Simulation summary

[LDA] polar orthorhombic (Pca21) Hf0.5Zr0.5O2 with Zn on 3.12% of the cation sites and compensating vacancies on 1.56% of the O sites, (111) film at +2% biaxial strain, one quasi-random Zr16Hf15ZnO63 cell, single domain, axis 1 the long one and 3 along the polarization as counted from fluorite (remark: not checked against measurements): elastic constant C11 = 317 GPa, elastic constant C22 = 374 GPa, elastic constant C33 = 376 GPa, elastic constant C23 = 123 GPa, elastic constant C13 = 97 GPa, elastic constant C12 = 122 GPa
[r2SCAN] Pca21-phase HfO2 doped with 3.12% La and 3.12% Y (cation-site basis) and containing 1.56% compensating O vacancies (O-site basis), stress-free, one quasi-random Hf30LaYO63 cell, single domain, axis 1 the long one and 3 along the polarization as counted from fluorite (remark: not checked against measurements): elastic constant C11 = 366 GPa, elastic constant C22 = 382 GPa, elastic constant C33 = 384 GPa, elastic constant C23 = 123 GPa, elastic constant C13 = 107 GPa, elastic constant C12 = 138 GPa
[r2SCAN] Zn,W-codoped polar orthorhombic ZrO2 (Pca2₁) with 6.25% Zn and 6.25% W on the cation sites, stress-free, one quasi-random Zr28Zn2W2O64 cell, single domain, axis 1 the long one and 3 along the polarization as counted from fluorite (remark: not checked against measurements): elastic constant C11 = 268 GPa, elastic constant C22 = 350 GPa, elastic constant C33 = 355 GPa, elastic constant C23 = 113 GPa, elastic constant C13 = 72 GPa, elastic constant C12 = 97 GPa
[HSE06] polar o-ZrO2 co-doped with cation-site Sc (6.25%) and anion-site Cl (3.12%), stress-free, one quasi-random Zr30Sc2O62Cl2 cell, single domain, axis 1 the long one and 3 along the polarization as counted from fluorite (remark: not checked against measurements): elastic constant C11 = 319 GPa, elastic constant C22 = 373 GPa, elastic constant C33 = 357 GPa, elastic constant C23 = 113 GPa, elastic constant C13 = 78 GPa, elastic constant C12 = 120 GPa